bare Ru(0001), reaction Ru(EtCp)2 → C14H17Ru* + H* (by C-H scission; Ru(EtCp)2 = bis(ethylcyclopentadienyl)ruthenium) at a full inhibitor layer of 1,3-dimethylimidazol-2-ylidene (bound by IMe → C5H7N2* + ½ H2; 3.8 per nm²), 1.57 nm² cell; optB88-vdW//r2SCAN+rVV10 (remark: not checked against measurements); ΔE, separated reactants → adsorbed products 2.04 eV
reaction Co(tmeda)Cl* → Co(tmeda)* + Cl* on Si-terminated CoSi2(111), tmeda: tetramethylethylenediamine; rev-vdW-DF2 (remark: this method puts whole depositions too far uphill); surface reaction energy ΔE, each adsorbate in its own cell -0.38 eV